Simulation summary

Within r²SCAN+rVV10 with HSE06 band edges, the hexagonal Hf3Al3C5 (0001)/cubic CaS (100) interface, fit 2 (remark: this method failed a lab check: a barrier's change between two metals on one substrate) is found to have a Schottky barrier to the conduction band of 0.242 eV and a Schottky barrier to the valence band of 3.15 eV.
Within r²SCAN+rVV10 with HSE06 band edges, the tetragonal TaO2 (100)/perovskite LaRhO3 (110) interface (remark: this method failed a lab check: a barrier's change between two metals on one substrate) is found to have a Schottky barrier to the conduction band of 1.06 eV and a Schottky barrier to the valence band of 1.08 eV.